Computed values

The recoil ejection of O from the surface of α-cristobalite SiO2(101) with 4.9 Si-H per nm² (12.53 eV O recoil perpendicular to and away from the surface, site 1.34 Å below the outermost atom, 2 O–Si surface bonds, cell area 1.63 nm², 0 K, one run) was studied in r2SCAN molecular dynamics, where its E⊥(O) at t = 74.47 fs equals 0.34 eV and its E⊥(O) at t = 101.75 fs equals 0.26 eV.
The recoil ejection of O from the surface of bare α-Al2O3(1-102) (one trajectory with 11.69 eV imparted along the outward normal to the topmost atom, O, held to the surface by 3 O-Al bonds, 1.22 nm² surface cell at 0 K) was studied in r2SCAN molecular dynamics, where its E⊥(O) at t = 58.03 fs equals 0.94 eV and its E⊥(O) at t = 73.91 fs equals 0.75 eV.
Within r2SCAN molecular dynamics, the recoil ejection of O from the surface of bare monoclinic HfO2(-111) (kick along the outward normal to the O atom, which has 2 O-Hf bonds to the surface and is outermost, 1.31 nm² cell at 0 K, one trajectory after a recoil of 10.97 eV) is found to have an E⊥(O) at t = 4.82 fs of 9.11 eV, an E⊥(O) at t = 10.41 fs of 6.00 eV, an E⊥(O) at t = 16.16 fs of 3.91 eV, an E⊥(O) at t = 24.59 fs of 2.72 eV, an E⊥(O) at t = 34.21 fs of 2.08 eV and an E⊥(O) at t = 44.91 fs of 1.63 eV.